According to r2SCAN+rVV10, the zinc indium tin antimonide ZnIn2SnSb4 [I-42m] has a Pugh's ratio B/G of 1.95, a vl of 3.76 km/s, a vt of 2.07 km/s, an average sound speed v_avg of 2.31 km/s, a θ_Debye of 215 K and a minimum lattice thermal conductivity κ_min of 0.43 W/(m K).